First-principles data

copper thiophosphate (space group #215), neutral Cu vacancy, 32-atom cell, from the pure elements by r2SCAN -> E_form 0.3 eV
Ba2HgSbBi(100) slab (space group #36), 4.9 Å film by HSE06 -> valence band maximum below the vacuum level 2.9 eV
HfSnPtSe6 (space group R3), sheet, 2 layers by HSE06+D3(BJ) -> CBM effective mass 1.43 mₑ
AuSnBi(110) slab (space group #216), 12.1 Å film by vdW-DF3-opt2 (remark: doubtful: it includes the strain energy of another functional's geometry) -> γ_surf 0.6 J m-2
In5Sn (space group #155), neutral In vacancy (next to 10 In and 2 Sn), 24-atom cell, Sn-rich by MACE-MPA-0 (machine-learned potential) -> E_form 0.3 eV
GeBi2S2Te2 (space group #160) by r2SCAN (remark: doubtful) -> CBM effective mass 0.22 mₑ
TaCrAlC (space group P-6m2), (11-20) surface, 7.4 Å film by N12 -> DOS near E_F (about ±0.2 eV) 0.756 states/eV per atom, spin polarisation in the vicinity of the Fermi level 10.94 %, largest on-site spin moment 2.296 Bohr magnetons
CrCo3 (space group #221) by PET-OMat-S (machine-learned potential) -> Voigt–Reuss–Hill shear modulus 127.5 GPa, Hill Young's modulus E_H 285.0 GPa, elastic modulus C11 223.3 GPa, elastic modulus C12 74.34 GPa, elastic modulus C44 182.8 GPa, Hill-averaged Poisson ratio 0.117
CoPt2 (space group P-62m), Ni substituting for Pt (12-fold site), 1 in 18 by r2SCAN -> DOS near E_F (about ±0.4 eV) 0.830 states/eV per atom, spin polarisation in the vicinity of the Fermi level -61.71 %, total magnetic moment per cell 26.58 Bohr magnetons, largest on-site spin moment 2.302 Bohr magnetons
SrCuAs(11-20) slab (space group #194), 8.4 Å film by HSE06 (remark: doubtful: this k-mesh is coarse for a metal) -> electron affinity 2.5 eV
Nb3Mn2Ru (space group P4/mmm), W substituting for Nb (next to 8 Mn and 6 Nb), 1 in 12 by HSE06 -> DOS near E_F (about ±0.4 eV) 0.439 states/eV per atom
ullmannite-type IrSbS(001) slab, 6.0 Å film by HISS -> electron affinity 4.3 eV
AuAg2(100) slab (space group #71), 8.5 Å film by WC (remark: doubtful) -> DOS near E_F (about ±0.2 eV) 0.299 states/eV per atom
Y2ScAu2 (space group #127), neutral interstitial O atom, 30-atom cell by r2SCAN -> maximum host-atom displacement 0.250 Å
Co3Ni(100) slab (space group #59), 11.9 Å film by PBEsol -> E_vac − E_F 5.2 eV
Ta5W4Ru (space group P4/mmm), (110) surface, 9.0 Å film by rev-vdW-DF2 (remark: doubtful: it includes the strain energy of another functional's geometry) -> γ_surf 3.2 J m-2
Tm2Au2In (space group P4/mbm) by LDA -> DOS near E_F (about ±0.2 eV) 6.659 states/eV per atom, spin polarisation in the vicinity of the Fermi level -91.84 %, largest on-site spin moment 1.281 Bohr magnetons
Ca4AuGa3 (space group #25), Ag substitutional on Au, 1 in 4 by PBEsol -> energy of substitution 1.0 eV
RbSr2TaO5 (space group #71) by HSE03+SOC -> computed bandgap energy 4.6 eV
RbK2Bi(11-20) slab (space group #187), 6.2 Å film by WC -> valence band maximum below the vacuum level 1.2 eV
ScMnFe4 (space group F-43m) by LDA -> DOS near E_F (about ±0.4 eV) 1.242 states/eV per atom, spin polarisation in the vicinity of the Fermi level 14.54 %, largest on-site spin moment 3.293 Bohr magnetons
RuRh2Pd (space group #123) by MACE-MPA-0 (machine-learned potential) (remark: without LO-TO splitting) -> top zone-centre optical mode 195 cm⁻¹
TaRh2Al (space group #139) by SevenNet-l3i5 (machine-learned potential) -> incompressibility 218 GPa
MgCdHg2S4 (space group #121) by AM05 -> computed largest gap near E_F 0.761 eV, computed gap between the highest occupied and lowest unoccupied levels 0.761 eV